PET-OMat-S (machine-learned potential) predicts that Pt3Al (space group Pm-3m) has a lowest optical phonon at the zone centre (negative if imaginary) of 96.16 cm⁻¹.
PET-MAD-S 1.6 (machine-learned potential) gives magnesite (MgCO3) (space group R-3c) (+3% biaxial strain in the (0001) plane, other dimensions held) an energy relative to the unstrained cell of 15.92 meV/atom and a mean in-plane stress, positive in tension of 8.551 GPa.
PBE+U predicts that NiCoRb₂F₆ (space group P4/mmm) has a lattice constant a of 4.159 Å and a lattice constant c of 8.315 Å.
MACE-MPA-0 (machine-learned potential) gives WTa5Cr2N8 (space group C2/m) a shear modulus (Hill average) of 157.5 GPa, a Young's modulus (Hill average) of 411.5 GPa, a Poisson's ratio (Hill average) of 0.306, a longitudinal speed of sound in a polycrystal of 6.530 km/s, a transverse speed of sound in a polycrystal of 3.452 km/s and an elastic Debye temperature of 529.0 K.